We ran r²SCAN on Cu12Fe17O40Os [C2/m] and found that its density is 5.72 g/cm³, its energy above competing phases is 49 meV/atom and its cohesive energy is 4.84 eV/atom.
When PbCl2-type strontium fluoride is calculated with HSE06, the computed least direct gap is 9.42 eV.
We ran r²SCAN on BN5Si3 [P-3] and found that its volume is 10.2 Å³/atom.
We ran r²SCAN+DMFT at 600 K with a fixed double counting, paramagnetic on Fe2Rh3Sn3Ti2Zr [P3m1] and found that its paramagnet's gap by DMFT is 0.0 eV, its largest instantaneous local moment along one axis by DMFT is 1.90 μB and its paramagnet's largest lasting local moment along one axis by DMFT is 1.05 μB.
We ran r²SCAN on Ba2NiO6Th [Fm-3m] and found that its computed band gap is 1.59 eV.
When BiMnNi2 [P4/mmm] is calculated with r²SCAN+rVV10, the density is 10.75 g/cm³, the energy above competing phases is 284 meV/atom, the cohesive energy is 3.85 eV/atom and the states at Fermi level is 0.71 per eV per atom.
When the (21-34) surface of PbSnTe2 [R-3m] is calculated with r²SCAN+rVV10, the surface energy is 0.38 J/m2.
When NaO6ReSi [P-1] is calculated with r²SCAN+rVV10, the volume is 14.4 Å³/atom.
When FeMnNO5Zr2 [P31m] is calculated with r²SCAN+U, the density is 5.40 g/cm³ and the energy above competing phases is 68 meV/atom.
When BaCs3InSn3(010) [C2/c] is calculated with r²SCAN, the surface energy is 0.25 J/m2.
We ran r²SCAN on BaMg2N4Sc2 [P4/m] and found that its density is 4.12 g/cm³ and its cohesive energy is 5.02 eV/atom.
When La4NiTi2N7 [P42/mmc] is calculated with r²SCAN (remark: the magnetic order is undecided), the magnetic moment is 0.07 μB/atom.